5-layer stack of MoS2 in AbA BcB CbC BaB AcA stacking, stacking order: bottom → top, anions: uppercase by LDA (remark: not checked against measurements) → ⟨φ⟩_2 − ⟨φ⟩_1 (layer averages of the electrostatic potential at the atoms, numbered from the lowest layer) -68.8 mV, ⟨φ⟩_3 − ⟨φ⟩_2 (layer averages of the electrostatic potential at the atoms, numbered from the lowest layer) -1.9 mV, ⟨φ⟩_4 − ⟨φ⟩_3 (layer averages of the electrostatic potential at the atoms, numbered from the lowest layer) -80.7 mV, ⟨φ⟩_5 − ⟨φ⟩_4 (layer averages of the electrostatic potential at the atoms, numbered from the lowest layer) -96.0 mV
5-layer stack of WSe2 in AbA BcB CaC AbA BaB stacking, stacking order: bottom → top, anions: uppercase by rev-vdW-DF2 (remark: not checked against measurements) → ⟨φ⟩_2 − ⟨φ⟩_1 (layer averages of the electrostatic potential at the atoms, numbered from the lowest layer) -42.6 mV, ⟨φ⟩_3 − ⟨φ⟩_2 (layer averages of the electrostatic potential at the atoms, numbered from the lowest layer) -53.3 mV, ⟨φ⟩_4 − ⟨φ⟩_3 (layer averages of the electrostatic potential at the atoms, numbered from the lowest layer) -52.7 mV, ⟨φ⟩_5 − ⟨φ⟩_4 (layer averages of the electrostatic potential at the atoms, numbered from the lowest layer) -10.8 mV
a 5-layer stack of WS2 in AbA BaB AcA CaC AcA stacking, sites lettered from the bottom, anions in capitals by HSE06 on r²SCAN+rVV10 geometries (remark: not checked against measurements) → ⟨φ⟩_2 − ⟨φ⟩_1 (layer averages of the electrostatic potential at the atoms, numbered from the lowest layer) 6.4 mV, ⟨φ⟩_3 − ⟨φ⟩_2 (layer averages of the electrostatic potential at the atoms, numbered from the lowest layer) -49.4 mV, ⟨φ⟩_4 − ⟨φ⟩_3 (layer averages of the electrostatic potential at the atoms, numbered from the lowest layer) -0.7 mV, ⟨φ⟩_5 − ⟨φ⟩_4 (layer averages of the electrostatic potential at the atoms, numbered from the lowest layer) -6.2 mV
8-layer stack of BN in Ab Bc Ca Ab Bc Ca Ab Bc stacking, stacking order: bottom → top, anions: uppercase by r²SCAN+rVV10 (remark: not checked against measurements) → ⟨φ⟩_2 − ⟨φ⟩_1 (layer averages of the electrostatic potential at the atoms, numbered from the lowest layer) 143.5 mV, interlayer electron transfer from layer 1 up to layer 2 -3.27 ×10¹² cm⁻², ⟨φ⟩_3 − ⟨φ⟩_2 (layer averages of the electrostatic potential at the atoms, numbered from the lowest layer) 127.0 mV, interlayer electron transfer from layer 2 up to layer 3 -3.22 ×10¹² cm⁻², ⟨φ⟩_4 − ⟨φ⟩_3 (layer averages of the electrostatic potential at the atoms, numbered from the lowest layer) 126.2 mV, interlayer electron transfer from layer 3 up to layer 4 -3.24 ×10¹² cm⁻²
stack of 7 MoSe₂ monolayers arranged as AbA BcB CaC AbA BcB CaC AbA, stacking order: bottom → top, anions: uppercase by rev-vdW-DF2 with spin-orbit coupling (remark: not checked against measurements) → ⟨φ⟩_2 − ⟨φ⟩_1 (layer averages of the electrostatic potential at the atoms, numbered from the lowest layer) -43.8 mV, ⟨φ⟩_3 − ⟨φ⟩_2 (layer averages of the electrostatic potential at the atoms, numbered from the lowest layer) -55.0 mV, ⟨φ⟩_4 − ⟨φ⟩_3 (layer averages of the electrostatic potential at the atoms, numbered from the lowest layer) -54.9 mV, ⟨φ⟩_5 − ⟨φ⟩_4 (layer averages of the electrostatic potential at the atoms, numbered from the lowest layer) -55.0 mV, ⟨φ⟩_6 − ⟨φ⟩_5 (layer averages of the electrostatic potential at the atoms, numbered from the lowest layer) -55.2 mV, ⟨φ⟩_7 − ⟨φ⟩_6 (layer averages of the electrostatic potential at the atoms, numbered from the lowest layer) -63.6 mV
a stack of α-In2Se3 (fourfold side down), α-In2Se3 (fourfold side down) and α-In2Se3 (fourfold side up) (bottom to top) in AbBcA CbBaC AcBbA stacking, sites lettered from the bottom, anions in capitals by optB86b-vdW (remark: not checked against measurements; rough, as the gap is nearly or fully closed) → ⟨φ⟩_2 − ⟨φ⟩_1 (layer averages of the electrostatic potential at the atoms, numbered from the lowest layer) -819.1 mV, ⟨φ⟩_3 − ⟨φ⟩_2 (layer averages of the electrostatic potential at the atoms, numbered from the lowest layer) 82.5 mV